crystal & case & theory & remark & result \\
\hline
reaction Rh(acac)(cod)* + O* → Rh(cod)* + CH3C(O)2CHC(CH3)O* on Rh(211) precovered with 7.9 O per nm² & 1.78 nm² cell, acac: acetylacetonate, cod: 1,5-cyclooctadiene & harmonic transition-state theory on rev-vdW-DF2 & this method missed its lab check on clean surfaces' barriers; the surface itself rearranges; the layer rearranges into a higher form than its reference, and a lower one may exist; only an estimate, as no saddle converged; may be too fast, as any rise to the separated fragments isn't counted & log10 k$_{fwd}$ (s⁻¹ per site, unit coverages) at 200 °C -3.7; log10 k$_{fwd}$ (s⁻¹ per site, unit coverages) at 300 °C -0.8; log10 k$_{fwd}$ (s⁻¹ per site, unit coverages) at 400 °C 1.3 \\
reaction MoCp2Cl2* → MoCp2Cl* + Cl* on Mo(110) precovered with 11.4 O per nm² & cell cross-section 1.75 nm^2 & harmonic transition-state theory on optB88-vdW//rev-vdW-DF2 & the same calculation in rev-vdW-DF2 missed its lab check on clean surfaces' barriers; the layer has a lower arrangement that the search missed; the barrier may be far too high, as the path may not begin at the reactant's lowest pose; the layer rearranges into a higher form than its reference, and a lower one may exist; no saddle was found on the path; may be too fast, as any rise to the separated fragments isn't counted & lg(k$_{fwd}$/s⁻¹) at 200 °C 7.2; lg(k$_{fwd}$/s⁻¹) at 300 °C 8.4; lg(k$_{fwd}$/s⁻¹) at 400 °C 9.3 \\
O$_{2}$* splitting into 2 O* on Ir(211) precovered with 1.6 MeCp per nm² & cell cross-section 1.82 nm^2 & harmonic transition-state theory on rev-vdW-DF2 & this method missed its lab check on clean surfaces' barriers; an adsorbed state may be short-lived; no saddle was found on the path & lg(k$_{fwd}$/s⁻¹) at 200 °C 12.9; lg(k$_{fwd}$/s⁻¹) at 300 °C 13.0; lg(k$_{fwd}$/s⁻¹) at 400 °C 13.0 \\
the reaction HCOOH* → HCOO* + H* on Ru(10-15) precovered with 1.8 (EtCp) per nm² & 1.69 nm² cell & harmonic transition-state theory on optB88-vdW//rev-vdW-DF2 & the same calculation in rev-vdW-DF2 missed its lab check on clean surfaces' barriers; an adsorbed state may be short-lived & lg(k$_{fwd}$/s⁻¹) at 200 °C 10.5; lg(k$_{fwd}$/s⁻¹) at 300 °C 11.1; lg(k$_{fwd}$/s⁻¹) at 400 °C 11.4 \\
reaction Ni(Cp)* → Ni* + (Cp)* on Al-terminated NiAl(100) & - & harmonic transition-state theory on rev-vdW-DF2 & this method missed its lab check on barriers; a much lower path may exist; the saddle is mainly another motion than the bond's breaking & lg(k$_{fwd}$/s⁻¹) at 200 °C 2.1; lg(k$_{fwd}$/s⁻¹) at 300 °C 3.9; lg(k$_{fwd}$/s⁻¹) at 400 °C 5.2; log10(k$_{rev}$/s⁻¹) at 300 °C, per site at unit coverages 4.3 \\
decomposition of CH$_{3}$NH* into CH$_{2}$NH* and H* over the Mo/Si-terminated (110) facet of MoSi$_{2}$ in its tetragonal phase & - & harmonic transition-state theory on r2SCAN+rVV10//rev-vdW-DF2 & the same calculation in rev-vdW-DF2 missed its lab check on barriers & lg(k$_{fwd}$/s⁻¹) at 200 °C 3.7; lg(k$_{fwd}$/s⁻¹) at 300 °C 5.2; lg(k$_{fwd}$/s⁻¹) at 400 °C 6.3; log10(k$_{rev}$/s⁻¹) at 300 °C, per site at unit coverages 3.0 \\
H transfer from adsorbed Ni(CH$_{2}$CHCH$_{2}$)$_{2}$ to the Ni/Si-terminated NiSi(010) surface (unit cell with b < a < c) to give Ni(CH$_{2}$CHCH$_{2}$)(CH$_{2}$CHCH)* and H* & - & harmonic transition-state theory on optB88-vdW//rev-vdW-DF2 & the same calculation in rev-vdW-DF2 missed its lab check on barriers & lg(k$_{fwd}$/s⁻¹) at 200 °C 3.7; lg(k$_{fwd}$/s⁻¹) at 300 °C 5.4; lg(k$_{fwd}$/s⁻¹) at 400 °C 6.7; log10(k$_{rev}$/s⁻¹) at 300 °C, per site at unit coverages 3.1; log10 of the reactive sticking probability at 300 °C 0.0 \\
the reaction HCl* → Cl* + H* on Al/Ru-terminated RuAl(110) & - & harmonic transition-state theory on r2SCAN+rVV10//rev-vdW-DF2 & the same calculation in rev-vdW-DF2 missed its lab check on barriers; the saddle is mainly another motion than the bond's breaking; the slab's lower magnetic state isn't used & lg(k$_{fwd}$/s⁻¹) at 200 °C 12.8; lg(k$_{fwd}$/s⁻¹) at 300 °C 12.8; lg(k$_{fwd}$/s⁻¹) at 400 °C 12.8; log10(k$_{rev}$/s⁻¹) at 300 °C, per site at unit coverages -2.4; log10 of the reactive sticking probability at 300 °C 0.0 \\